## indium(III) nitride in P63mc, S on N's site at the inversion domain boundary of the type IDB* on (10-10), in the q = +1 charge state
r2SCAN results
remark: not checked against measurements
segregation energy at the site closest to the fault plane (negative = bound): -0.024 eV
E_seg at the most stable site near the fault, negative for binding: -0.047 eV

## nickel monoaluminide in Pm-3m, Cr on Al's site at the antiphase boundary on (112), fault vector 1/2[11-1]
PBEsol on r2SCAN geometries results
remark: not checked against measurements
segregation energy at the site closest to the fault plane (negative = bound): -0.276 eV